Calculated properties

Crystal; Symmetry; Functional; Result
monoclinic lead scandium niobate (Pb₂ScNbO₆); P2₁/c; DFT-r2SCAN; "Vzz(Nb) -1.81 ×10²¹ V/m²; quadrupole asymmetry parameter for niobium 0.67; unsigned quadrupole coupling constant (QCC) of Nb 14.0 MHz; maximum niobium nuclear quadrupole resonance (NQR) frequency 2.25 MHz"
Fr2LiGdAt6; Fm-3m; r²SCAN+rVV10; "Vzz(Fr) 0.00 ×10²¹ V/m²; Vzz(Li) 0.00 ×10²¹ V/m²; Vzz(Gd) 0.00 ×10²¹ V/m²; Vzz(At) 33.9 ×10²¹ V/m²; quadrupole asymmetry parameter for astatine 0.00"
TiZn2Al; P4/mmm; DFT-r2SCAN; "Vzz(Ti) 0.29 ×10²¹ V/m²; quadrupole asymmetry parameter for titanium 0.00; unsigned quadrupole coupling constant (QCC) of Ti 1.70 MHz; maximum titanium nuclear quadrupole resonance (NQR) frequency 0.365 MHz; Vzz(Zn) 4.39 ×10²¹ V/m²; quadrupole asymmetry parameter for zinc 0.28"
SrBi; C2/m; r²SCAN+rVV10; "Vzz(Sr) 2.59 ×10²¹ V/m²; quadrupole asymmetry parameter for strontium 0.02; unsigned quadrupole coupling constant (QCC) of Sr 19.1 MHz; maximum strontium nuclear quadrupole resonance (NQR) frequency 3.18 MHz; Vzz(Bi) 99.5 ×10²¹ V/m²; quadrupole asymmetry parameter for bismuth 0.09"
monoclinic K₂AgGeBr₆; P2₁/c; r²SCAN+rVV10; "Vzz(K) -0.49 ×10²¹ V/m²; quadrupole asymmetry parameter for potassium 0.95; unsigned quadrupole coupling constant (QCC) of K 0.721 MHz; maximum potassium nuclear quadrupole resonance (NQR) frequency 0.412 MHz; Vzz(Ag) 0.40 ×10²¹ V/m²; quadrupole asymmetry parameter for silver 0.69"
MnAmSbO6; P-31c; r²SCAN+U; "Vzz(Mn) 0.39 ×10²¹ V/m²; quadrupole asymmetry parameter for manganese 0.46; unsigned quadrupole coupling constant (QCC) of Mn 3.15 MHz; maximum manganese nuclear quadrupole resonance (NQR) frequency 0.909 MHz; Vzz(Sb) 4.18 ×10²¹ V/m²; quadrupole asymmetry parameter for antimony 0.22"
rhombohedral Sr₃ZnPtO₆; R3̄c; DFT-r2SCAN; "Vzz(Sr) 3.75 ×10²¹ V/m²; quadrupole asymmetry parameter for strontium 0.15; unsigned quadrupole coupling constant (QCC) of Sr 27.7 MHz; maximum strontium nuclear quadrupole resonance (NQR) frequency 4.60 MHz; Vzz(Zn) -3.72 ×10²¹ V/m²; quadrupole asymmetry parameter for zinc 0.00"
monoclinic Sr₂AgZn₂; C2/m; DFT-r2SCAN; "Vzz(Ag) 8.20 ×10²¹ V/m²; quadrupole asymmetry parameter for silver 0.04"
monoclinic AsP; C2/m; r²SCAN+rVV10; "Vzz(As) -9.50 ×10²¹ V/m²; quadrupole asymmetry parameter for arsenic 0.40; unsigned quadrupole coupling constant (QCC) of As 71.5 MHz; maximum arsenic nuclear quadrupole resonance (NQR) frequency 36.7 MHz; Vzz(P) -6.92 ×10²¹ V/m²; quadrupole asymmetry parameter for phosphorus 0.19"
La2YC6; C2/m; DFT-r2SCAN; "Vzz(La) -16.9 ×10²¹ V/m²; quadrupole asymmetry parameter for lanthanum 0.27; unsigned quadrupole coupling constant (QCC) of La 84.2 MHz; maximum lanthanum nuclear quadrupole resonance (NQR) frequency 17.9 MHz; Vzz(Y) -13.5 ×10²¹ V/m²; quadrupole asymmetry parameter for yttrium 0.16"
tetragonal CsCaI₂Cl; P4/mmm; r²SCAN+rVV10; "Vzz(Cl) 3.94 ×10²¹ V/m²; quadrupole asymmetry parameter for chlorine 0.00; unsigned quadrupole coupling constant (QCC) of Cl 7.78 MHz; maximum chlorine nuclear quadrupole resonance (NQR) frequency 3.89 MHz"
trigonal Cs₂Sc₂TeSe₃; P3m1; r²SCAN+rVV10; "Vzz(Te) 0.42 ×10²¹ V/m²; quadrupole asymmetry parameter for tellurium 0.00"
monoclinic KCuMnS₃; P2₁/m; DFT-r2SCAN; "Vzz(K) -1.56 ×10²¹ V/m²; quadrupole asymmetry parameter for potassium 0.87; unsigned quadrupole coupling constant (QCC) of K 2.28 MHz; maximum potassium nuclear quadrupole resonance (NQR) frequency 1.27 MHz; Vzz(Cu) 1.92 ×10²¹ V/m²; quadrupole asymmetry parameter for copper 0.95"
monoclinic PbThF₆; P2/c; r²SCAN+rVV10; "Vzz(Pb) -10.9 ×10²¹ V/m²; quadrupole asymmetry parameter for lead 0.52; Vzz(Th) -27.8 ×10²¹ V/m²; quadrupole asymmetry parameter for thorium 0.19; unsigned quadrupole coupling constant (QCC) of Th 2093 MHz; maximum thorium nuclear quadrupole resonance (NQR) frequency 624 MHz"
cubic SrCo₄Sb₁₂; Im3̄; DFT-r2SCAN; "Vzz(Sr) 0.00 ×10²¹ V/m²; Vzz(Co) -0.96 ×10²¹ V/m²; quadrupole asymmetry parameter for cobalt 0.00; unsigned quadrupole coupling constant (QCC) of Co 9.74 MHz; maximum cobalt nuclear quadrupole resonance (NQR) frequency 2.09 MHz; Vzz(Sb) -14.7 ×10²¹ V/m²"
trigonal RbNaIn₂I₈; P3̄; r²SCAN+rVV10; "Vzz(Rb) 0.071 ×10²¹ V/m²; quadrupole asymmetry parameter for rubidium 0.00; unsigned quadrupole coupling constant (QCC) of Rb 0.228 MHz; maximum rubidium nuclear quadrupole resonance (NQR) frequency 0.114 MHz; Vzz(Na) -0.095 ×10²¹ V/m²; quadrupole asymmetry parameter for sodium 0.00"
tetragonal CaAgF₄; I4₁/a; DFT-r2SCAN; "Vzz(Ag) -10.4 ×10²¹ V/m²; quadrupole asymmetry parameter for silver 0.00; Vzz(Ca) 0.77 ×10²¹ V/m²; quadrupole asymmetry parameter for calcium 0.00; unsigned quadrupole coupling constant (QCC) of Ca 0.761 MHz; maximum calcium nuclear quadrupole resonance (NQR) frequency 0.163 MHz"
orthorhombic MgPd₅Al₂; Pbam; DFT-r2SCAN; "Vzz(Mg) 0.69 ×10²¹ V/m²; quadrupole asymmetry parameter for magnesium 0.74; unsigned quadrupole coupling constant (QCC) of Mg 3.33 MHz; maximum magnesium nuclear quadrupole resonance (NQR) frequency 0.919 MHz; Vzz(Al) 0.64 ×10²¹ V/m²; quadrupole asymmetry parameter for aluminum 0.30"
SrMgRhCu; R3m; DFT-r2SCAN; "Vzz(Sr) -8.11 ×10²¹ V/m²; quadrupole asymmetry parameter for strontium 0.00; unsigned quadrupole coupling constant (QCC) of Sr 59.8 MHz; maximum strontium nuclear quadrupole resonance (NQR) frequency 9.97 MHz; Vzz(Mg) 2.73 ×10²¹ V/m²; quadrupole asymmetry parameter for magnesium 0.00"
ErMnNi4; F-43m; DFT-r2SCAN; "Vzz(Er) 0.00 ×10²¹ V/m²; Vzz(Mn) 0.00 ×10²¹ V/m²; Vzz(Ni) -2.39 ×10²¹ V/m²; quadrupole asymmetry parameter for nickel 0.00; unsigned quadrupole coupling constant (QCC) of Ni 9.37 MHz; maximum nickel nuclear quadrupole resonance (NQR) frequency 4.69 MHz"
Cu3Si; I4/mmm; DFT-r2SCAN; "Vzz(Si) 0.06 ×10²¹ V/m²; quadrupole asymmetry parameter for silicon 0.00"
monoclinic C₁₀H₁₄FN₅O₅; P2₁; r²SCAN+rVV10; "Vzz(F) 28.4 ×10²¹ V/m²; quadrupole asymmetry parameter for fluorine 0.01"
monoclinic BaPb₂Sn₃Se₆; C2/m; r²SCAN+rVV10; "Vzz(Ba) -4.61 ×10²¹ V/m²; quadrupole asymmetry parameter for barium 0.92; unsigned quadrupole coupling constant (QCC) of Ba 26.3 MHz; maximum barium nuclear quadrupole resonance (NQR) frequency 14.9 MHz; Vzz(Pb) -5.25 ×10²¹ V/m²; quadrupole asymmetry parameter for lead 0.09"
tetragonal Cs₂AgSnCl₆; I4/mmm; r²SCAN+rVV10; "Vzz(Cs) -0.03 ×10²¹ V/m²; Vzz(Ag) -0.27 ×10²¹ V/m²; quadrupole asymmetry parameter for silver 0.00; Vzz(Sn) 0.09 ×10²¹ V/m²; quadrupole asymmetry parameter for tin 0.00"
orthorhombic FeNi; Pmmn; DFT-r2SCAN; "Vzz(Fe) 0.52 ×10²¹ V/m²; quadrupole asymmetry parameter for iron 0.90; Vzz(Ni) 2.70 ×10²¹ V/m²; quadrupole asymmetry parameter for nickel 0.97; unsigned quadrupole coupling constant (QCC) of Ni 10.6 MHz; maximum nickel nuclear quadrupole resonance (NQR) frequency 6.05 MHz"
monoclinic RbLiMnCl₄; P2₁/m; r²SCAN+U+rVV10; "Vzz(Rb) -2.47 ×10²¹ V/m²; quadrupole asymmetry parameter for rubidium 0.41; unsigned quadrupole coupling constant (QCC) of Rb 7.98 MHz; maximum rubidium nuclear quadrupole resonance (NQR) frequency 4.10 MHz; Vzz(Li) 0.043 ×10²¹ V/m²; quadrupole asymmetry parameter for lithium 0.72"
tetragonal Rb₂MgSnTe₄; I4̄2m; r²SCAN+rVV10; "Vzz(Rb) 4.54 ×10²¹ V/m²; quadrupole asymmetry parameter for rubidium 0.08; unsigned quadrupole coupling constant (QCC) of Rb 14.7 MHz; maximum rubidium nuclear quadrupole resonance (NQR) frequency 7.33 MHz; Vzz(Mg) -0.48 ×10²¹ V/m²; quadrupole asymmetry parameter for magnesium 0.00"
CrV2O4; I41/a; r²SCAN+U; "Vzz(Cr) -3.65 ×10²¹ V/m²; quadrupole asymmetry parameter for chromium 0.00; unsigned quadrupole coupling constant (QCC) of Cr 13.3 MHz; maximum chromium nuclear quadrupole resonance (NQR) frequency 6.63 MHz; Vzz(V) -6.43 ×10²¹ V/m²; quadrupole asymmetry parameter for vanadium 0.48"
stannite CuZn₂GaSe₄; -; DFT-r2SCAN; "Vzz(Se) 13.2 ×10²¹ V/m²; quadrupole asymmetry parameter for selenium 0.56"
monoclinic AgVTeO₅; P2₁/c; DFT-r2SCAN; "Vzz(Ag) -3.51 ×10²¹ V/m²; quadrupole asymmetry parameter for silver 0.22; Vzz(V) -2.61 ×10²¹ V/m²; quadrupole asymmetry parameter for vanadium 0.90; unsigned quadrupole coupling constant (QCC) of V 3.28 MHz; maximum vanadium nuclear quadrupole resonance (NQR) frequency 0.642 MHz"
rhombohedral Y₃Ir₇Ga₂; R3̄m; DFT-r2SCAN; "Vzz(Ga) -10.1 ×10²¹ V/m²; quadrupole asymmetry parameter for gallium 0.00; unsigned quadrupole coupling constant (QCC) of Ga 41.7 MHz; maximum gallium nuclear quadrupole resonance (NQR) frequency 20.8 MHz"
orthorhombic LaRh₃Si₂; Imma; DFT-r2SCAN; "Vzz(La) 19.5 ×10²¹ V/m²; quadrupole asymmetry parameter for lanthanum 0.19; unsigned quadrupole coupling constant (QCC) of La 97.2 MHz; maximum lanthanum nuclear quadrupole resonance (NQR) frequency 20.8 MHz; Vzz(Si) -3.11 ×10²¹ V/m²; quadrupole asymmetry parameter for silicon 0.81"